Computed values

orthorhombic sodium tetrafluoroaluminate (NaAlF4) (Cmcm, No. 63) | HSE06 | calculated minimum direct band gap 9.12 eV
monoclinic KAgAu2Se2 (C2/c, No. 15) | HSE06 | calculated minimum direct band gap 2.20 eV | crystal density 6.27 g cm⁻³ | energy above the convex hull of competing phases -13 meV per atom